Computed values

At the v2-sregTM level, MgSrSeTe in R3m shows an electron band mass of 0.41 mₑ.
At the PBEsol level, Bi₂Pd₈PtNi in C2/m (under an applied pressure of 6 GPa) (remark: without LO-TO splitting) shows a highest Γ-point phonon frequency of 220 cm⁻¹.
At the PBEsol level, RhAlF₆ in R3̄ (+3% [11̄00] uniaxial strain) shows a static dielectric constant κ of 5.
At the HSE06 level, AuSn2Bi in C2/m shows an electronic density of states near the Fermi level (within about 0.4 eV) of 0.445 states/eV per atom.